We ran DFT (r2SCAN) on a (10-13)-oriented surface of Fe8MnTa3 (space group P3m1, trigonal) and found that its specific surface energy is 2.76 J/m².

We ran DFT (r2SCAN) on a (012)-oriented surface of BeZr2As (space group P21/m, monoclinic) and found that its specific surface energy is 1.80 J/m².

We ran DFT (r2SCAN) on a (116)-oriented surface of Co2PrGe2 (space group I4/mmm, tetragonal) and found that its specific surface energy is 1.35 J/m².

When the (041) surface of Rh5Al2As (space group Pbam) is calculated with DFT (r2SCAN), the specific surface energy is 1.92 J/m².